First-principles data

Formula & Case & Method & Remark & Result \\
\hline
imidazole adsorbed on α-cristobalite SiO2(101) with 4.9 single silanols per nm² & 0.61 intact molecules per nm² & r²SCAN+rVV10 & - & surface deformation energy 0.32 eV; adsorbate deformation energy 0.03 eV; interaction energy of the deformed adsorbate and surface -1.43 eV; non-local van der Waals contribution to the adsorption energy -0.24 eV \\
InCl$_3$ on the Si(100)-(2×1):H surface, one H on every dimer atom & 0.85 intact molecules per nm² & r²SCAN+rVV10 & at best metastable, as a reacted form is lower in r2SCAN+rVV10 & surface deformation energy 0.10 eV; adsorbate deformation energy 0.10 eV; interaction energy of the deformed adsorbate and surface -0.92 eV; non-local van der Waals contribution to the adsorption energy -0.32 eV; adsorption-induced change in zero-point energy 0.01 eV; highest harmonic ν̃ of the adsorbate 379 1/cm \\
hexafluorobutadiene adsorbed on bare TiN(100) & 0.86 intact molecules per nm² & r²SCAN+rVV10 & partly dissociated, with a bond stretched by over 18%; at best metastable, as a reacted form is lower in r2SCAN+rVV10 & surface deformation energy 0.81 eV; adsorbate deformation energy 5.37 eV; interaction energy of the deformed adsorbate and surface -8.74 eV; non-local van der Waals contribution to the adsorption energy -0.52 eV \\
SiF$_4$ on amorphous HfO$_2$ with 6.7 OH/nm² & 0.84 intact molecules per nm² & r²SCAN+rVV10 & one small patch, and a learned potential made the glass & surface deformation energy 2.00 eV; adsorbate deformation energy 3.83 eV; interaction energy of the deformed adsorbate and surface -7.47 eV; non-local van der Waals contribution to the adsorption energy -0.36 eV; adsorption-induced change in zero-point energy 0.03 eV; highest harmonic ν̃ of the adsorbate 824 1/cm \\
MgCp2 adsorbed on amorphous Al2O3 with 7.2 OH per nm² & 0.90 intact molecules per nm² & r²SCAN+rVV10 & partly dissociated, with a bond stretched by over 18%; one small patch, and a learned potential made the glass; the surface is metastable, as it has a lower form; a bond of the surface opens & surface deformation energy 2.49 eV; adsorbate deformation energy 4.03 eV; interaction energy of the deformed adsorbate and surface -8.19 eV; non-local van der Waals contribution to the adsorption energy -0.65 eV \\